Computed values

Calculations on the ligand transfer F* + TiCl4 → Cl* + TiFCl3, which hands Cl to a top Ga atom (originally bonded to 3 N and 3 F) on GaN (0001) slab carrying 0.75 F per top Ga (1.40 nm² cell) with r²SCAN+rVV10 (remark: this method missed its lab check on barriers; a higher saddle may lie on the way; a lower path may exist; a more strongly bound state lies off this path; other bonds change too; the polar slab has an unscreened field; the saddle may be that of another motion) yield an effective barrier including desorption, defined as the largest rise from any state to a later state of 2.03 eV.

Calculations on the aqueous conversion of [CeF2(OH)(H2O)5]⁺ (dodecahedral, singlet) to [CeF2(OH)(H2O)4]⁺ (capped trigonal prismatic, singlet) (balanced by liquid water) with r²SCAN-D4/SMD//B3LYP-D4 with no outer waters (remark: not checked against measurements) yield a change in standard Gibbs free energy at 25 °C of 0.6 kJ mol⁻¹.

With r²SCAN ΔSCF on r²SCAN+rVV10 geometries, we obtain for an N atom (bonded to 2 C and Hf, and to Hf of the surface; one of 2 alike) of intact adsorbed Hf(NEtMe)4 on hydroxylated (-111) surface of monoclinic HfO2 with 2.3 terminal and 2.3 bridging OH groups per nm² (coverage 0.76 per nm²) (remark: not checked against measurements) a binding-energy offset of the N 1s photoemission line from that of N bonded to one Hf and 2 C in Hf(NMeEt)4 gas of -0.15 eV.

With HSE06 on r²SCAN geometries, we obtain for cubic BaSnO3 in Pm-3m, cubic (cubic perovskite structure, in tension along [100], other stresses relaxed) (remark: past the first instability in r2SCAN; on a coarse k-mesh that may miss the band edges) an Eg at σ_max(r2SCAN) of 1.20 eV.

Calculations on calcium-doped ZrO2, antipolar orthorhombic phase (Pbca), 6.25% of cation sites doped, 3.12% of oxygen sites vacant as compensation (clamped to the polar phase's (001) plane at -2% biaxial strain, in its own lowest orientation, one quasi-random Zr30Ca2O62 cell) with r²SCAN+rVV10 yield a mean Bader charge on Ca atoms of 1.59 e, a mean Bader charge on Zr atoms of 2.68 e and a mean Bader charge on O atoms of -1.35 e.

Calculations on a 4-atom Pd cluster on TiN(111), with a full layer of O in the places of the next N (lowest form found, unreacted with the surface) with RPBE (remark: the same calculation in r2SCAN+rVV10 missed its lab check; this method wrongly makes the bulk metal magnetic; an idealized termination) yield an energy per metal atom referenced to the bulk phase of the metal of 1.47 eV.

Calculations on a free-standing 5 nm thick (111) film of Au in Fm-3m (21 atomic layers) with RPBE on rescaled r²SCAN geometries (remark: this method missed its lab check on elements' work functions) yield an electron work function of 4.97 eV.

Calculations on Si on C's site at the Lomer edge dislocation in C in Fd-3m (Burgers vector 1/2⟨110⟩, line along ⟨110⟩, glide plane (001), core structure: 5/7 ring, one defect per 10.1 Å of line) with r²SCAN (remark: the crystal between the cell's cores is strongly sheared) yield a nearest-neighbor distance of Si at the dislocation core, charge state 0 of 1.79 angstrom, a Löwdin Q(Si), core site, charge state 0 of 1.11 e, a separation between the most favourable binding site and the centre of the dislocation core in charge state 0 of 1.4 angstrom and an excess Voronoi volume, in the undecorated dislocation core, of the lowest-energy site for defect charge 0 of 29.4 %.

Calculations on an ordered monolayer of the carboxylic acid C19H38O2 (R-COOH → RCOO* + ½ H2, R = octadecyl) on bare NiAl(110) surface (3.46 molecules per nm², 2 per cell) with rev-vdW-DF2 (remark: this kind of calculation missed its lab check; such changes were mostly too negative) yield a change in work function after coating (Δφ) of -1.58 eV.

Calculations on a substrate-free Hf0.5Zr0.5O2 film 6 cation layers thick, cut parallel to the (-111) plane of the monoclinic P21/c crystal (Hf and Zr in alternate planes, bare, doped with 1 Ba for Hf and 1 O vacancy per 44 Å² cell, dopants in the middle layers) with r²SCAN+rVV10 (remark: not checked against measurements) yield a mean doping-induced bond-vector change in cation layer 1 from the surface, averaged over both faces of 0.03 angstrom, a mean doping-induced bond-vector change in cation layer 2 from the surface, averaged over both faces of 0.06 angstrom and a mean doping-induced bond-vector change in cation layer 3 from the surface, averaged over both faces of 0.36 angstrom.

With r²SCAN+rVV10, we obtain for AbC BaC-stacked SnSSe on HfSe2, with SnSSe ordered S-Sn-Se from the bottom (sites lettered from the bottom, anions in capitals, strained to a common lattice) (remark: not checked against measurements) a zone-center VBM energy with the top-side vacuum level set to zero of -5.679 eV, a proportion of the valence-band-edge state localised in layer 1 from the bottom of 100 %, a proportion of the valence-band-edge state localised in layer 2 from the bottom of 0.00 %, a M-point conduction-band minimum (CBM) measured from the upper-surface vacuum level of -5.106 eV, a layer-projected weight of the conduction band minimum (CBM) on layer 1 from the bottom of 13 % and a layer-projected weight of the conduction band minimum (CBM) on layer 2 from the bottom of 87 %.

Calculations on a Ga atom (bonded to 4 O; to 5 O without the defect; 2.43 Å from the defect) at an O vacancy (charge +2; the missing O was bonded to 2 Ga and 2 Zn; nearest metals Ga at 2.1 Å, Zn at 2.2 Å, Zn at 2.3 Å, Ga at 2.4 Å and In at 3.4 Å) in a-InGaZnO4 cooled at a rate of 3 × 10¹² K/s with LAK on r²SCAN geometries (remark: such values missed their lab check; a learned potential made the glass; the sign means little, as η is near 1) yield a ⁷¹Ga QCC (C_Q) of -13.2 MHz.

Calculations on a Ga atom (with a share of the trapped electrons; neighbours O at 1.88, 1.91 and 1.92 Å; nearest metal Ga at 2.54 Å; 1.66 Å from the defect) at an O vacancy (charge 0; the missing O was bonded to 2 Ga and 1 Zn; nearest metals Ga at 1.5 Å, Ga at 1.7 Å, Zn at 2.5 Å, Ga at 3.5 Å and Ga at 3.8 Å) in amorphous oxide of Ga and Zn in the atomic ratio 1:1 with r²SCAN (remark: a learned potential made the glass) yield a number of s electrons gained within the atom's sphere on introducing the defect of 0.08.

Calculations on a Zn monovacancy (VZn) in zinc-blende ZnSe in F-43m, cubic (net spin 0 μB at charge 0 and 1 μB at charge -1, in a metastable form at charge -1) with r²SCAN (remark: the spin is unsure; one charge would lose its carrier to a band; this method missed its lab check) yield an E(0/−) - E_VBM of -0.07 eV and an E_CBM - E(0/−) of 1.94 eV.

With optB88-vdW//rev-vdW-DF2, we obtain for cleavage of hydrogen from surface-bound PH2, with PH and H both staying adsorbed, on Ni2Al3(10-11) terminated by aluminum (remark: not checked against measurements) a reaction energy at infinite separation of the adsorbed species of -0.41 eV.

With RPBE//rev-vdW-DF2, we obtain for CH3CH2I on the methylcyclopentadienyl-modified Ru(0001) slab (initial MeCp surface density 1.9 per nm²) (1.59 nm² cell) (remark: the same calculation in rev-vdW-DF2 missed its lab check on clean surfaces; the clean surface's cell may differ in width) a coverage-induced change in adsorption energy from the clean surface (positive if weaker) of 0.30 eV.

Calculations on AlI adsorbed on the Cl-precovered (6.9 nm⁻²), Al/Rh-terminated RhAl(110) surface (1.01 nm² cell) with RPBE//rev-vdW-DF2 (remark: the same calculation in rev-vdW-DF2 missed its lab check on clean surfaces; an adsorbed state may be short-lived) yield an adsorption energy, with more negative values meaning stronger binding of -2.71 eV and a coverage-induced change in adsorption energy from the clean surface (positive if weaker) of -0.01 eV.

With PBEsol (partly with r²SCAN force constants) + T-matrix and Boltzmann transport, we obtain for a substitutional Mg impurity at the Ga site (MgGa) in alpha-Ga2O3 in R-3c, rhombohedral (charge +1, no free-carrier scattering, 1e20 defects/cm³) (remark: the same calculation in r2SCAN missed its lab check on dopants that give free carriers; the defect's scattering is probably a little low) an average defect scattering rate of 1.5 THz phonons from the force-constant difference alone of 2.7 ns⁻¹, an average defect scattering rate of 2 THz phonons from the force-constant difference alone of 9.2 ns⁻¹, an average defect scattering rate of 3 THz phonons from the force-constant difference alone of 73 ns⁻¹, an average defect scattering rate of 4 THz phonons from the force-constant difference alone of 92 ns⁻¹, an average defect scattering rate of 6 THz phonons from the force-constant difference alone of 100 ns⁻¹ and an average defect scattering rate of 8 THz phonons from the force-constant difference alone of 140 ns⁻¹.

With PBEsol on HSE06 geometries, we obtain for Al on Zr's site next to W on Hf's site in HfZrO4 in Pc (polar orthorhombic phase, Hf and Zr in alternate (001) planes, charge -1, spin 1, about C1 symmetry, nucleus: O with 1 W at 2.03 Å, 1 Hf at 2.12 Å and 1 Zr at 2.16 Å, 2.03 Å from the atom with the most spin) a ¹⁷O isotropic hyperfine coupling constant of 2.90 MHz, a ¹⁷O dipolar hyperfine coupling T (A∥ = a_iso + 2T) of 2.16 MHz, an oxygen-17 quadrupole coupling constant (QCC) of 2.44 MHz and a spin-up minus spin-down electron count in the atom's Voronoi cell of 0.083 electrons.

With rev-vdW-DF2, we obtain for single-layer ZrS2 stacked on polar single-layer CuGaP2Se6 (√3×√3 on 1×1 cells, rotated by 30°, the polar layer strained to fit, the polar layer's dipole away from ZrS2, which lies on its side without the Cu) (remark: not checked against measurements) a VBM energy with the top-side vacuum level set to zero of -5.991 eV and an E_CBM − E_vac (top side) of -5.503 eV.

With r²SCAN, we obtain for a Zn atom (neighbours O at 1.86, 1.88 and 1.93 Å; nearest metal Zn at 2.86 Å; 2.34 Å from the defect) at an O vacancy (charge +2; the missing O was bonded to 2 In and 2 Zn; nearest metals Zn at 2.1 Å, Zn at 2.3 Å, In at 2.4 Å, In at 2.4 Å and Zn at 2.8 Å) in amorphous oxide of In and Zn in the atomic ratio 1:2 (remark: not checked against measurements; a learned potential made the glass; includes a lasting rearrangement of the glass; without the cell's charged background, about 0.2 eV higher per unit of positive charge; with the core hole its sign may differ) an initial-state zinc 1s core-electron binding energy minus its mean value in the film without defects of 1.02 eV and an initial-state Zn 1s core-level binding energy shift relative to the same atom in the defect-free structure of 1.01 eV.

Calculations on Si-doped wurtzite ZnO with Si on 2.08% of cation sites and charge-compensating vacancies on 2.08% of cation sites (stress-free, one quasi-random Zn46SiO48 cell, lowest unconstrained path found for polarization reversal in 48 formula units) with HSE06 on r²SCAN+rVV10 geometries yield a theoretical E_gap (at the transition state) of 2.53 eV.

With r²SCAN, we obtain for an additional zinc atom in an a-C:H matrix with 36 atomic percent hydrogen (charge 0, mean over cells) (remark: the glass is a bond-switching model) a Bader charge of Zn at the migration saddle point of 0.53 e, a distance from Zn to its nearest atom at the transition state of migration of 1.76 angstrom and a distortion energy of the amorphous matrix at the saddle point for migration of 1.54 eV.

Calculations on a substitutional Mn impurity at the Sn site (MnSn) in tetragonal rutile SnO2 (charge -1, spin 2, about C2h symmetry, nucleus: Sn with 6 O at 2.04 to 2.08 Å, 3.69 Å from the atom with the most spin, mean of 4 alike) with DD-PBE0 on HSE06 geometries (remark: the isotropic part lacks core polarization) yield a Fermi contact term of the ¹¹⁹Sn hyperfine interaction of -24.9 MHz and an A_dip(¹¹⁹Sn) (A∥ = A_iso + 2A_dip) of -1.03 MHz.